{"compound": "monoclinic AlIn2NP2", "space_group": "Pm, No. 6", "method": "GGA-PBEsol", "mixing enthalpy with respect to Pm In3NP2 and Pm Al3NP2 [meV/atom]": 27.64}
{"compound": "Al2InNP2", "space_group": "Pm", "method": "r²SCAN", "mixing enthalpy with respect to Pm In3NP2 and Pm Al3NP2 [meV/atom]": 22.11}